## ZnSnO$_3$, ultrathin sheet, two layers, parallel, O over a deeper O
HSE12s results
calculated smallest direct gap: 0.414 eV

## Ti$_2$NbMo$_3$ in C2/m
WC results
density of states within about 0.4 eV of the Fermi energy: 1.147 states/eV per atom

## TaFe$_2$Ni$_2$Zn in P$\bar{4}$m2, 2 + 2 superlattice
DFT (LDA) results
remark: doubtful
longitudinal sound speed in the polycrystalline material: 5.787 km/s
shear sound speed (polycrystalline): 2.936 km/s
Debye temperature (elastic): 434.1 K

## Hf$_2$TaWSi$_2$ in Pmn2$_1$, 2 + 2 superlattice
DFT-PBEsol results
reflectance at 589 nm: 51.04 %
refractive index at a wavelength of 589 nm: 3.516
refractive index at a wavelength of 193 nm: 2.045
extinction coefficient k at 193 nm: 2.036

## W$_2$C in Pbcn
DFT-PBEsol results
cell volume per atom: 12.3 A^3/atom

## CuAsSe in Pnma
MGGAC results
density of states within about 0.4 eV of the Fermi energy: 0.097 states/eV per atom

## D03 Fe3Ga in Fm-3m
AM05 results
calculated bandgap: 0.00 eV

## LaScPd$_2$In$_2$ in P$\bar{3}$m1
DFT-r2SCAN results
E$_{form}$: -0.80 eV/atom

## MnCo$_2$ in Fmmm
SCAN results
magnetization M: 2.20 Bohr magnetons per atom

## LaAuO2 in P63/mmc
DFT-r2SCAN results
calculated density: 7.889 g/cm³
mean nearest-neighbor separation: 2.114 angstrom
length of lattice vector a: 3.875 angstrom
lattice parameter c: 11.91 angstrom
average bond length from La to its 6 closest atoms: 2.439 angstrom

## Ca$_2$Rh$_2$SiGeN$_2$ in P4mm, 1 + 1 superlattice
DFT-PBEsol results
E$_{form}$: -0.96 eV/atom

## HfNbCr$_4$ in F$\bar{4}$3m
DFT-PBEsol results
Poisson's ratio (Hill): 0.339
longitudinal sound speed in the polycrystalline material: 5.931 km/s
shear sound speed (polycrystalline): 2.931 km/s
Debye temperature (elastic): 407.4 K

## Cr$_4$AlGa in P4/nmm, 2 + 2 superlattice
DFT-r2SCAN results
E$_{form}$: 0.08 eV/atom

## Cu4TiGeSe3S3 in Cm, 1 + 1 superlattice
PET-MAD-S 1.6 (machine-learned potential) results
G$_H$: 23.21 GPa
VRH-averaged elastic modulus E: 62.72 GPa
highest Gamma-point phonon wavenumber of the calculated cell: 418.0 cm⁻¹
Poisson's ratio (Hill): 0.351
longitudinal sound speed in the polycrystalline material: 4.532 km/s
shear sound speed (polycrystalline): 2.170 km/s

## RbKCu$_2$C$_4$ in Pmmm, 2 + 2 superlattice
HSE06+BSE results
optical transition energy (median): 3.906 eV

## In$_2$AsP in P4/mmm, 1 + 1 superlattice
DFT (LDA) results
density of states within about 0.4 eV of the Fermi energy: 0.512 states/eV per atom

## SnPbSb$_2$O$_4$ICl in Cm, 2 + 2 superlattice
DFT-r2SCAN results
cell volume per atom: 20.9 A^3/atom

## BaSrIn2Sn2H2 in Pc, 2 + 2 superlattice
TASK results
m$_e$*: 0.06 mₑ

## Rh$_2$Ag in P$\bar{3}$m1
DFT-PBEsol results
density of states within about 0.4 eV of the Fermi energy: 1.239 states/eV per atom
G$_H$: 91.14 GPa
VRH-averaged elastic modulus E: 239.3 GPa
C11: 396.2 GPa
C12: 149.9 GPa
C13: 123.2 GPa

## SnPbTe$_2$ in P$\bar{3}$m1, 1 + 1 superlattice
DFT-r2SCAN results
calculated density: 7.044 g/cm³
mean nearest-neighbor separation: 3.235 angstrom
length of lattice vector a: 4.475 angstrom
lattice parameter c: 7.899 angstrom
average bond length from Pb to its 6 closest atoms: 3.286 angstrom
average bond length from Sn to its 6 closest atoms: 3.218 angstrom

## MoWB$_4$ in R$\bar{3}$m, 2 + 2 superlattice
DFT-r2SCAN results
density of states within about 0.4 eV of the Fermi energy: 0.275 states/eV per atom

## alpha-USi$_2$
optB86b-vdW results
density of states within about 0.4 eV of the Fermi energy: 2.017 states/eV per atom

## Fe$_3$Ni in C2/m
DFT (LDA) results
magnetization M: 1.41 Bohr magnetons per atom

## Sr$_4$Ag$_4$AsPBi$_2$ in P3m1, 1 + 1 superlattice
DFT-r2SCAN results
cell volume per atom: 27.3 A^3/atom